First-principles data

crystal & space group & method & computed electronic band gap [eV] \\
\hline
Cs$_2$NiW$_3$O$_{12}$ & R32, #155 & DFT-r2SCAN & 1.1 \\
RbScHf$_2$Se$_6$ & P$\bar{3}$1m, #162 & DFT-HSE06 & 1.7 \\
MgZnSn$_2$As$_4$ & I$\bar{4}$, #82 & DFT-r2SCAN & 0.6 \\
monoclinic GeHgNa2O4 & No. 15 & DD-RSH-CAM with spin-orbit coupling & 4.2 \\